Within SevenNet-l3i5 (machine-learned potential), Mn3CuAl4 intermetallic (Pmmm) is found to have a bulk modulus K of 142 GPa.
Within DFT-PBEsol, Zn4CdSe3Te2 (Cm) (remark: doubtful) is found to have a hole effective mass m_h* harmonically averaged over directions of 0.189 m_e.
Within DFT-PBEsol, B7N2P3As2 (R3m) is found to have an average volume per atom of 11 Å³/atom.
Within DFT-HSE06, the vanadium cobalt nickel silicide V4CoNi3Si4 (Pmm2) is found to have a formation energy per atom of -0.2 eV atom⁻¹.
VFe6Ni7 (P4/mmm) was studied in BEEF-vdW, where its net magnetization equals 1.4 Bohr magnetons per atom.
Within rev-vdW-DF2, the sodium tin arsenide NaSn2As2 (R-3m) (-0.75% uniaxial strain along [1-100]) is found to have a DOS near E_F (about ±0.2 eV) of 0.330 states/eV per atom.
SrAl6 intermetallic (P4/mmm) was studied in PET-OMat-S (machine-learned potential), where its average volume per atom equals 22 Å³/atom.
Within CHGNet 0.3.0+D3(BJ) (machine-learned potential), GaAsO4 (C2/m) (remark: doubtful: it relaxed to a cell whose proportions differ from the given one's by over 8%) is found to have a bulk modulus K of 151 GPa.